First-principles data

Task: estimate the r2SCAN+rVV10 result for a Si dangling bond (backed by two Si and one O) near the interface of Al2O3 on Si(001) (0.6 Å into the Si from interface 2, the lower (001) face of Si against Al2O3, total charge 0, reaction: Si• + HF → Si-F + H) (remark: one path at one site in one model; the released atom ends up bonded, not free; an end point may not be fully relaxed; not checked against measurements).
Answer: energy change from the isolated neutral dangling bond and gaseous HF to the final state -1.18 eV

Task: estimate the DFT (r2SCAN) result for an As dangling bond (backed by two Ga and one In) near the interface of Al2O3 on In0.5Ga0.5As(110) (1.0 Å into the In0.5Ga0.5As from interface 1, the upper (110) face of In0.5Ga0.5As against Al2O3, total charge 0, reaction: among the atoms of As• + HF, a step that breaks As-H and forms As-H) (remark: one path at one site in one model; not checked against measurements).
Answer: energy change from the isolated neutral dangling bond and gaseous HF to the final state -1.79 eV

Q: What does LC-ωPBE give for a near-interface Ge dangling bond with two Si and one Ge back-bonds at SiO2 on strain-relaxed Si0.25Ge0.75(001) (0.9 Å into the Si0.25Ge0.75 from interface 1, total charge 0, reaction: Ge• + HF → Ge-F + H) (remark: one path at one site in one model; the released atom ends up bonded, not free; an end point may not be fully relaxed; the products have a lower arrangement; not checked against measurements)?
A: The energy change from the isolated neutral dangling bond and gaseous HF to the final state is 0.36 eV.

Q: What does RPBE give for a Si dangling bond (backed by three Si, a model of the Pb1 centre) near the interface of SiO2/Si(001) interface (model 2) (1.1 Å into the Si from interface 2, total charge 0, reaction: Si• + HF → Si-F + H) (remark: one path at one site in one model; the released atom ends up bonded, not free; an end point may not be fully relaxed; the products have a lower arrangement; not checked against measurements)?
A: The energy change from the isolated neutral dangling bond and gaseous HF to the final state is 0.22 eV.